Calculated properties

According to TM, a neutral gallium-on-phosphorus antisite defect (Ga_P) (site 1 of 3) in trigonal GaAlPSb in P3m1, No. 156 (48-site supercell) (remark: doubtful: the moment doesn't fit the electron count, so bands are partly filled on this k-mesh) has a net μ_spin per cell of 1.372 μB and a largest local spin magnetic moment μ_spin of 0.188 μB.